A surface Al atom (bonded to F and 4 O, and to C of the adsorbate; 1.8 Å below the adsorbate-free surface's top heavy atom) beside intact adsorbed CF2 on amorphous Al2O3 with 7.2 F per nm² (coverage 0.90 per nm²) was studied in HSE06 ΔSCF on r²SCAN+rVV10 geometries (remark: its lab check passed, but had no case like this; one small patch, and a learned potential made the glass; the surface is metastable, as it has a lower form; its calibration, in a metal, may not carry over; at best metastable, as a reacted form is lower), where its Al 2p3/2 BE (vs. E_vac of the adsorbate-free surface, one-point calibration to experiment) equals 81.80 eV. A surface Al atom (bonded to 9 Al, and to Si of the adsorbate; 0.2 Å above the adsorbate-free surface's top heavy atom) beside reacted Si2Cl6 (split into Cl5Si2 (on Al) and Cl (on Al)) on uncovered (111) face of aluminum (coverage 0.91 per nm²) was studied in RPBE ΔSCF on r²SCAN+rVV10 geometries (remark: its lab check passed, but had no case like this; other products may be lower), where its Al 2p3/2 binding energy (referenced to the Fermi level, calibrated to one measured line) equals 72.62 eV and its Al 2p3/2 CLS relative to the substrate component equals -0.02 eV. An Al atom (bonded to 3 O, and to Cu of the surface) of intact adsorbed Al(OMe)3 on uncovered (111) face of copper (coverage 1.14 per nm²) was studied in PBEsol ΔSCF on r²SCAN+rVV10 geometries (remark: its lab check passed, but had no case like this; its calibration, in a metal, may not carry over), where its Al 2p3/2 binding energy (referenced to the Fermi level, calibrated to one measured line) equals 72.87 eV. Within PBEsol ΔSCF on r²SCAN+rVV10 geometries, an Al atom (in C2H8AlN2; bonded to N and C, and to 2 N of the surface) of the adsorbed product of the step N-AlEt2* + N2H4 → N-AlEt(NHNH2)* + C2H6 (earlier: AlEt3 monomer binds at N-H and loses Et as C2H6) on AlN(101̄0) with coadsorbed NH₂ and H, one on each first-layer Al and N atom, respectively (coverage 1.08 per nm²) (remark: its lab check passed, but had no case like this; its calibration, in a metal, may not carry over; the product may have lower forms) is found to have an Al 2p3/2 BE (vs. E_vac of the adsorbate-free surface, one-point calibration to experiment) of 77.03 eV.